[PBEsol] tetragonal Y2La4Pd3Pt3 (space group I4/mmm, no. 139): volume = 22.5 Å³/atom